First-principles data

Crystal & Symmetry & Case & Theory & Remark & Result \\
\hline
zinc-blende InP & F-43m & Au on In's site, charge +1, spin 3/2, about Td symmetry, nucleus: In with 4 P at 2.56 to 2.57 Å, 8.33 Å from the atom with the most spin, mean of 12 alike & DFT-HSE06 & the ground state is unsure & net spin on the atom (in its Voronoi cell) 0.003 electrons; net p spin on the atom (in its PAW sphere) 0.003 electrons; net d spin on the atom (in its PAW sphere) 0.002 electrons \\
amorphous In-Ga-Zn oxide (In:Ga:Zn = 1:4:1) & - & O atom (of a hydroxyl; neighbours Ga at 1.93 Å (which has 5 O), In at 2.30 Å (6 O); H at 0.967 Å; 0.97 Å from the defect) at interstitial H (charge +1; as a hydroxyl; nearest metals Ga at 2.4 Å, In at 2.8 Å, Ga at 2.8 Å, Ga at 3.0 Å and In at 3.1 Å) & HSE06 ΔSCF on r2SCAN geometries & a learned potential made the glass; without the cell's charged background, about 0.2 eV higher per unit of positive charge & core-level O 1s binding-energy shift (relative to its element's mean in the defect-free film) 1.40 eV \\